{"compound": "Na₂Pt₃Al₉(010) surface", "space_group": "Cmcm, no. 63", "method": "r2SCAN", "surface energy [J/m2]": 1.2}
{"compound": "Ca3Ni4Si4", "space_group": "Immm", "system": "(105) surface, no spin", "method": "PBEsol", "surface energy [J/m2]": 1.3}
{"compound": "Ag₂ZnSnS₄(112) surface", "space_group": "I4̄2m, no. 121", "method": "r2SCAN", "surface energy [J/m2]": 0.5}
{"compound": "monoclinic Li₂ZrO₃(110) surface", "space_group": "C2/c, no. 15", "method": "r2SCAN", "surface energy [J/m2]": 1.0}
{"compound": "Ta2MnB2", "space_group": "P4/mbm", "system": "(201) surface", "method": "r2SCAN+rVV10", "surface energy [J/m2]": 3.5}
{"compound": "ordered MgSe₀.₇₅S₀.₂₅(112̄0) surface", "space_group": "R3m, no. 160", "method": "r2SCAN", "surface energy [J/m2]": 0.6}
{"compound": "NaMnTiTe₄(100) surface", "space_group": "Pm, no. 6", "method": "r2SCAN", "surface energy [J/m2]": 0.2}
{"compound": "ZnMo₂O₇(111̄) surface", "space_group": "P2₁, no. 4", "method": "r2SCAN", "surface energy [J/m2]": 0.3}
{"compound": "RaMnS₂(110) surface", "space_group": "Cmcm, no. 63", "system": "spin-unpolarized", "method": "r2SCAN+rVV10", "surface energy [J/m2]": 0.9}
{"compound": "scheelite-type CaZnF₄(114) surface", "method": "r2SCAN+rVV10", "surface energy [J/m2]": 0.8}
{"compound": "Ni3Sn-type Ti₃In(0001) surface", "method": "PBEsol", "surface energy [J/m2]": 1.9}
{"compound": "Sr₂GaSbO₆(001) surface", "space_group": "I4/m, no. 87", "method": "r2SCAN", "surface energy [J/m2]": 1.3}
{"compound": "Mg₂HgSe₃(010) surface", "space_group": "Cc, no. 9", "method": "r2SCAN+rVV10", "surface energy [J/m2]": 0.5}
{"compound": "BaGaF₅(100) surface", "space_group": "P2₁2₁2₁, no. 19", "method": "r2SCAN", "remark": "perhaps lowered by a distortion", "surface energy [J/m2]": 0.5}
{"compound": "Li₂Zr₁₂O₂₅(001) surface", "space_group": "P1, no. 1", "method": "r2SCAN", "surface energy [J/m2]": 0.8}
{"compound": "LiCaP(102) surface", "space_group": "Pnma, no. 62", "method": "r2SCAN+U", "surface energy [J/m2]": 0.9}
{"compound": "Li2BaMg(PO4)2", "space_group": "P-3", "system": "(01-12) surface", "method": "r2SCAN", "surface energy [J/m2]": 0.8}
{"compound": "MoSi2-type TaNi₂(110) surface", "system": "spin-unpolarized", "method": "r2SCAN", "surface energy [J/m2]": 2.3}
{"compound": "MgCdZn₂Se₄(110) surface", "space_group": "I4̄2m, no. 121", "method": "r2SCAN+rVV10", "surface energy [J/m2]": 0.5}
{"compound": "La₂NiOsO₆(101̄1) surface", "space_group": "R3̄, no. 148", "method": "r2SCAN", "surface energy [J/m2]": 1.3}
{"compound": "Rh(111) surface", "method": "r2SCAN", "surface energy [J/m2]": 2.3}
{"compound": "Li2SnSe3", "space_group": "Cc", "system": "(101) surface", "method": "r2SCAN+rVV10", "surface energy [J/m2]": 0.5}
{"compound": "ScHf₂Ga₃(116) surface", "space_group": "Imm2, no. 44", "method": "r2SCAN", "surface energy [J/m2]": 1.6}
{"compound": "BaSrPb₂O₆(211) surface", "space_group": "Pmn2₁, no. 31", "method": "r2SCAN", "surface energy [J/m2]": 1.0}
{"compound": "CuPt-ordered Ga₀.₅Al₀.₅As(011̄5) surface", "method": "r2SCAN", "remark": "may be polar", "surface energy [J/m2]": 1.1}
{"compound": "Ti3NbC4", "space_group": "Cmmm", "system": "(201) surface", "method": "r2SCAN", "surface energy [J/m2]": 1.6}
{"compound": "Hf₂O(100) surface", "space_group": "Pnnm, no. 58", "method": "r2SCAN", "surface energy [J/m2]": 1.9}
{"compound": "Be₂SnSiSb₄(114) surface", "space_group": "I4̄, no. 82", "method": "r2SCAN", "surface energy [J/m2]": 0.7}
{"compound": "AlCl₃(311̄) surface", "space_group": "C2/m, no. 12", "method": "r2SCAN+rVV10", "surface energy [J/m2]": 0.1}
{"compound": "monoclinic Gd₂O₃(401) surface", "space_group": "C2/m, no. 12", "method": "r2SCAN", "surface energy [J/m2]": 1.0}
{"compound": "Zr2NiGe2", "space_group": "C2/m", "system": "(10-1) surface, no spin", "method": "r2SCAN", "surface energy [J/m2]": 1.9}
{"compound": "Sc2Ge2O7", "space_group": "Fd-3m", "system": "(331) surface", "method": "r2SCAN", "remark": "may be polar", "surface energy [J/m2]": 1.6}